{"compound": "BaSrLa2I10", "space_group": "C2", "method": "r2SCAN", "computed VBM–CBM gap [eV]": 2.61}